First-principles data

orthorhombic antiperovskite Sr3SiO by r²SCAN => conduction-band effective mass 0.19 m_e
cubic YbPd3 (Pm-3m) by r²SCAN => incompressibility 128 GPa
Mn2CoO6 (P-31m) by rVV10 => average DOS within approximately ±0.2 eV of the Fermi level 0.284 states/eV per atom, near-EF spin polarization 99.48 %, largest on-site spin moment 2.494 μ_B
TiMn2Ga3, (100)-cut slab, approximately 8 Å in thickness, {110}-oriented with respect to the parent tetragonal axes by GGA-PBEsol (remark: doubtful) => magnetic moment 0.77 μB/atom
Ir3Ge (I4/mcm), Ru substituting for Ir (12-fold site), 4.17% Ru by r²SCAN+SOC => average DOS within approximately ±0.4 eV of the Fermi level 0.624 states/eV per atom
BaPbI, neutral I monovacancy in a sheet, periodic cell with 24 atoms by r²SCAN (remark: doubtful) => work function 3.72 eV
Ba3Pd7Ag2 (C2/m) by BLYP => average DOS within approximately ±0.4 eV of the Fermi level 0.288 states/eV per atom
orthorhombic SrThBr6 (Pmma) by rVV10 => cell volume per atom 30.4 Å^3/atom